DFT results

compound; space group; system; method; remark; V/N [Å³/atom]
CaPSY; R3m; -; DFT-LDA; -; 22
Ge2ScY; Amm2; -; HSE; -; 21
Ag2BiIn4Ni2Sb3; C2; -; BEEF-vdW; -; 23
ordered HgSe0.4Te0.6; R3m; ε_[1-100] = +1.5%, uniaxial; GAM; -; 37
CoGe2Ir; Pmn21; ε_[010] = -1%, uniaxial; HSE; doubtful: it relaxed to a cell whose proportions differ from the given one's by over 8%; 14
Pb4SSeSn2Te4; Cm; -; PET-OMat-S (machine-learned potential); -; 33
TiIrZnAl; F-43m; -2% uniaxial strain along [111]; PET-OMat-S (machine-learned potential); -; 14
AgBaSn; P4/nmm; -; r²SCAN; -; 32
Ca2GeSnTe4; P2/m; -; GGA-PBEsol; -; 30
Ge7Pb3; R3m; -; GGA-PBEsol; -; 27
Hg2OS; Cm; -; HSE; -; 21
Ge2La2ScZr; Immm; at a pressure of 2 GPa; HSE; -; 25